Simulation summary

gaseous FeI2(CO)4, name: tetracarbonyldiiodoiron by ωB97M-V//ωB97X-D3(BJ) → iron 3d content of the orbital containing the added electron in the relaxed negative ion 62 %, iodine 5p content of the orbital containing the added electron in the relaxed negative ion 30 %, r.m.s. radius of the attached electron's orbital in the geometry-optimised anion 2.1 Å
gaseous FeI(CO)4, name: tetracarbonyliodoiron by ωB97M-V//ωB97X-D3(BJ) → iron 3d content of the orbital containing the added electron in the relaxed negative ion 57 %, carbon 2p content of the orbital containing the added electron in the relaxed negative ion 17 %, oxygen 2p content of the orbital containing the added electron in the relaxed negative ion 12 %, iodine 5p content of the orbital containing the added electron in the relaxed negative ion 6 %, carbon 2s content of the orbital containing the added electron in the relaxed negative ion 4 %, r.m.s. radius of the attached electron's orbital in the geometry-optimised anion 1.6 Å